DFT results

| Compound | Symmetry | Case | Method | Remark | Orientationally averaged effective hole mass (harmonic average) [m₀] |
|---|---|---|---|---|---|
| CBr4N2S3 | Pna21 | at 2 GPa | DFT (LDA) | - | 2.292 |
| palmierite-type strontium orthovanadate | - | (0001)-plane biaxial strain: +3% | DFT (LDA) | doubtful | 2.190 |
| ordered Sc₀.₈Al₀.₂N | I4/m | - | DFT (r2SCAN) | - | 0.385 |
| carbon dioxide phase I | - | at 2 gigapascals | DFT (PBEsol) | doubtful | 4.090 |